HI adsorbed on Al3Sc(111) exposing both Al and Sc atoms
functional: r2SCAN+rVV10//rev-vdW-DF2
remark: the same calculation in rev-vdW-DF2 missed its lab check
adsorption energy (negative if bound): -0.53 eV

amorphous Si3N4 with 4.3×10¹⁴ cm⁻² NH2 and 4.3×10¹⁴ cm⁻² NH, reaction N-H* + Ru(tmm)(CO)3 → N-Ru(CO)3(tmm·H)* (Ru(tmm)(CO)3 = tricarbonyl(trimethylenemethane)ruthenium) at a full inhibitor layer of butyltrihydroxysilane (bound by Si(nBu)(OH)3 + NH2* → SiC4H11O3* + NH3; 3.4 per nm²), 1.16 nm² surface unit cell, gas-phase pressure of 10 Pa
functional: transition-state theory on ωB97M-V//r2SCAN+rVV10
remark: not checked against measurements; from a constrained structure, not a true saddle; its edge-sharing tetrahedra may be unusually reactive; one patch of a glass that a learned potential made; the final products' energy is unknown; the slab has a lower form; with estimated vibrations
log10 of the net rate per site in s⁻¹, ignoring competing reactions (150 °C): -47.5
log10 of the net rate per site in s⁻¹, ignoring competing reactions (250 °C): -38.5
log10 of the net rate per site in s⁻¹, ignoring competing reactions (350 °C): -32.4

Al(CH3)3Cl* → Al(CH3)2Cl* + CH3* on Al-terminated Al3Ti(110)
functional: rev-vdW-DF2
Al-C distance in the transition state (breaking bond): 2.29 Å
magnitude of the transition state's imaginary frequency (rigid slab): 47 cm-1
net Bader charge on the adsorbate in the transition state: -0.98 e
zero-point correction to the forward barrier: 0.00 eV

Hf0.5Zr0.5O2 + 6.25 at.% Ce (cation basis), orthorhombic Pbca, antipolar, on a (001) polar-phase template at -2% epitaxial strain, in its own energetically favored orientation, one Hf15Zr15Ce2O64 quasirandom configuration
functional: r2SCAN+rVV10
mean Bader charge of Ce: 2.41 e
mean Bader charge of Hf: 2.73 e
mean Bader charge of Zr: 2.69 e
mean Bader charge of O: -1.34 e

SiH3SiHSiH3 adsorbed on Ru/Si-terminated CsCl-type RuSi(110)
functional: RPBE//rev-vdW-DF2
remark: the same calculation in rev-vdW-DF2 missed its lab check; a bond is so stretched that an adsorbate may be little more than its pieces; some starts fell apart, so it may be short-lived
formation energy (against SiH4(g) and H2(g)): -1.67 eV

InMe3 adsorbed on chlorinated monoclinic HfO2(-111), with 2.3 terminal Cl and 6.9 bridging Cl per nm², non-dissociative adsorption, θ = 0.76 nm⁻²
functional: RPBE-D3//r2SCAN+rVV10
remark: not checked against measurements; at best metastable, as a reacted form is lower in r2SCAN+rVV10
adsorption energy (negative if bound): -0.49 eV

Si-terminated fluorite CoSi2(111) roughened by 0.25 monolayer of its own atoms on random lattice sites, mean of 2 samples, cut with its top layer 0.77 Å above the next (Co) layer, 147 Å² surface cell
functional: r2SCAN + Boltzmann transport
remark: this method missed its lab check on pure metals
diffuseness 1 - p of electron scattering (share of drift momentum lost, 0 if specular): 0.815
added resistivity times thickness per surface of a thick film: 15.39 μΩ cm nm

cyclo-C(CH3)CH2CH2CH2CH adsorbed on Ir(111)
functional: detailed balance with unit sticking on r2SCAN+rVV10//rev-vdW-DF2
remark: the same calculation in rev-vdW-DF2 missed its lab check on binding energies
log10 of the desorption rate constant in s⁻¹ (200 °C): 0.1
log10 of the desorption rate constant in s⁻¹ (300 °C): 3.3
log10 of the desorption rate constant in s⁻¹ (400 °C): 5.6

Si-terminated C49-TiSi2(021) slab (cell edges a < c < b) with adsorbed SiF2I
functional: rev-vdW-DF2
remark: a pose with a barely broken bond is lower; some starts fell apart, so it may be short-lived
shortest bond from adsorbate Si to surface Si: 2.34 Å
F-Si bond length within the adsorbate: 1.60 Å
Si-I bond length within the adsorbate: 2.48 Å

HF-mediated W–O bond scission in the WO3 model cluster WO2(OH)-OWO2OH in water, 3 additional explicit H₂O, etchant at 1 mol L⁻¹, path starting with binding of the new group at the metal center
functional: r2SCAN-D4/SMD//B3LYP-D4
remark: this method missed its lab check; in ωB97M-V/SMD it lies below a neighboring minimum, so is no barrier from that side; includes the metal's uptake of water; the metal may hold too few waters; forms with a further bridge, which can be much lower, were left out
Gibbs energy of the first transition state relative to the separated reactants (W-F forms, 25 °C): -22.5 kJ/mol

dissociative electron capture by gaseous TaCl5(AsH3) to give TaCl4(AsH3) + Cl⁻
functional: r2SCAN-D4//ωB97X-D3(BJ)
remark: not checked against measurements
thermochemical threshold energy at 0 K: 0.24 eV

bare W(110), reaction Ru(EtCp)2 → C14H17Ru* + H* (by C-H scission; Ru(EtCp)2 = bis(ethylcyclopentadienyl)ruthenium) at a full inhibitor layer of 3-hexyne (bound by hexyne → C6H9* + ½ H2; 3.4 per nm²), 1.48 nm² cell
functional: optB88-vdW//r2SCAN+rVV10
remark: not checked against measurements
reaction energy (from the separated reactants to the adsorbed products): 0.73 eV

the gas-phase reaction GaH3(OH2) → GaH3 + H2O
functional: ωB97M(2)//PBE0-D3(BJ)
remark: this method missed its lab check
bond dissociation enthalpy at 298 K: 48.2 kJ/mol

Ti (P63/mmc), one nitrogen atom captured by a single vacancy, exposed to N2 gas at 1 bar, equilibrium vacancy population, compound formation suppressed
functional: RPBE on rescaled r2SCAN geometries
remark: not checked against measurements; a site further from the vacancy may bind it more; beyond the dilute limit, so only a formal value
log10 of the solubility in N atoms per host atom (100 °C): 12.6
log10 of the solubility in N atoms per host atom (400 °C): 5.3
log10 of the solubility in N atoms per host atom (800 °C): 2.0

amorphous Al2O3 with 7.2 OH per nm², O atom (bonded to C and Ti; accepting an H bond from O; one of 3 alike) of intact adsorbed Ti(OMe)4, coverage 0.90 per nm²
functional: r2SCAN ΔSCF on r2SCAN+rVV10 geometries
remark: its lab check passed, but had no case like this; one small patch, and a learned potential made the glass; the surface is metastable, as it has a lower form
core-level O 1s binding energy (from the vacuum level of the adsorbate-free surface, calibrated to one measured line): 537.10 eV
core-level O 1s binding-energy shift (relative to the substrate's own line): 1.07 eV
initial-state part of the O 1s shift (relative to the substrate's own line): 1.32 eV
final-state (screening) part of the O 1s shift (relative to the substrate's own line): -0.25 eV

α-AlF3(01-12) with a single AlF3 ad-unit, reaction AlH3* → AlH3(g) at the added Al atom (originally bonded to 5 F), A = 1.92 nm² per surface cell
functional: HSE06-D3(BJ)//r2SCAN+rVV10
remark: not checked against measurements
desorption energy of the etch product: 2.27 eV